Simulation summary

formula; space group; system; functional; remark; result
KNaTeBr6; P312; -; r²SCAN; -; "a 7.367 Å; c-axis lattice parameter 7.005 Å"
(001) CuLaO3 surface; P21/c, #14; film thickness 12.5 Å; GGA-PBEsol; -; electron affinity 4.00 eV
Zn2AuZr; Fm-3m, #225; -; optB88-vdW; -; "average DOS within approximately ±0.2 eV of the Fermi level 0.508 states/eV per atom; average electron speed at the Fermi level 4.411 10⁵ m/s"
CaNi2Cu4; I4/mmm; (101) surface, 11.3 Å film; r2SCAN+rVV10; -; surface formation energy 1.97 J m-2
VNbF6; Fm-3m, #225; -; r²SCAN; not the ground state; "average DOS within approximately ±0.4 eV of the Fermi level 0.629 states/eV per atom; spin polarisation in the vicinity of the Fermi level -59.10 %; maximum local spin moment 2.306 Bohr magnetons"
(11-20) ScNaS2 surface; R-3m, #166; film thickness 7.4 Å; r²SCAN; -; calculated smallest valence-to-conduction band gap at the same k-point 2.446 eV
SnSi5; P1, #1; As_Si (site 8 of 10), 1 out of 30; DFT-LDA; doubtful: it includes the strain energy of another functional's geometry; substitution energy 0.44 eV
(001) SnSrF6 surface; Fm-3m, #225; film thickness 13.1 Å; GGA-PBEsol; -; surface formation energy 0.28 J m-2
magnesium metasilicate post-perovskite; -; C_Si, 1 out of 6; HSE; doubtful: it includes the strain energy of another functional's geometry; substitution energy 7.20 eV
Ni6SiS2; I4mm; (100) surface, 6.9 Å film; GGA-PBEsol; -; work function Φ 4.81 eV
ZrNi2Al5; I4/mmm; -; M06-SX; -; average DOS within approximately ±0.4 eV of the Fermi level 0.186 states/eV per atom
GaCu2La2; P4/mbm, #127; -; GGA-PBEsol; -; "elastic tensor component C33 95.99 GPa; elastic tensor component C44 32.52 GPa; νH 0.359; longitudinal acoustic velocity (polycrystalline average) 3.595 km s⁻¹; polycrystalline transverse sound velocity 1.685 km s⁻¹; Debye temperature from elastic constants 201.7 K"